DFT results

Compound, Space group, observed, Functional, Remark, Formation energy from the elements [eV per atom]
Zr3CuP, No. 63, -, vdW-DF-C09, doubtful: it includes the strain energy of another functional's geometry, -0.62
SnS, No. 44, SnS (Pnma): formation enthalpy -100 kJ/mol (298 K), r2SCAN+rVV10, -, -0.49
TiNb2Ir4Al, No. 166, -, DFT (r2SCAN), -, -0.64
Ag3Cd2PO6, No. 12, -, hybrid DFT (HSE06), -, -0.96
Ta2IrNi8, No. 12, -, hybrid DFT (HSE06), doubtful: it includes the strain energy of another functional's geometry, -0.17
Hg2PbTe3, No. 36, -, DFT (PBEsol), -, -0.11
ordered In0.875Ga0.125P0.625Sb0.375, No. 160, -, DFT (r2SCAN), -, -0.28
Co3Al2Si, No. 164, -, RPA@PBEsol, doubtful: it includes the strain energy of another functional's geometry, -0.45
Fe2Ni3Cu, No. 123, -, SevenNet-0 (machine-learned potential), -, 0.01
LiLaAu2Zn2, No. 12, -, SevenNet-l3i5 (machine-learned potential), -, -0.55
Mg4PtPdGe2, P-6m2, -, DFT (r2SCAN), -, -0.53
Zn2LaAuTe4, No. 10, -, DFT (PBEsol), -, -0.45
YScZr6Cu4, I4mm, -, r2SCAN+SOC, -, -0.10
Mo2Fe3Al, No. 123, -, OFR2, doubtful: it includes the strain energy of another functional's geometry, -0.04
TiPt3Al5, No. 44, -, OFR2, doubtful: it includes the strain energy of another functional's geometry, -0.87
RuCu3Al4, No. 123, -, DFT (r2SCAN), -, -0.39
NiMnO2F2, No. 65, -, r2SCAN+rVV10, not the ground state, -1.97
CoPtSi2, No. 26, -, DFT (r2SCAN), -, -0.59
Ga3NP2, No. 156, -, PET-MAD-S 1.6 (machine-learned potential), -, -0.34
ordered Zr0.8Ti0.2S, No. 12, -, mBEEF, -, -1.45
ZrTi2SnS8, No. 3, -, DFT (LDA), doubtful: it includes the strain energy of another functional's geometry, -1.28
Cd3SnPb2As3Sb3, No. 8, -, PET-MAD-S 1.6 (machine-learned potential), -, -0.06
HgMoF6, No. 194, -, rev-vdW-DF2, -, -2.22
Ba4Se3, No. 166, -, DFT (PBEsol), -, -1.74